First-principles data

PBEsol on HSE06 geometries predicts that a phosphorus vacancy defect neighboring a magnesium substitutional on gallium in zinc-blende GaP in F-43m, #216 (charge -1, spin 1/2, about Cs symmetry, nucleus: P with 4 Ga at 2.36 to 2.41 Å, 2.41 Å from the atom with the most spin) (remark: the isotropic part lacks core polarization; in a test radical the isotropic part was over 25% off the all-electron value) has an isotropic hfcc a(³¹P) of 63.6 MHz and a dipolar ³¹P hyperfine coupling T (A∥ = A_iso + 2T) of 7.32 MHz.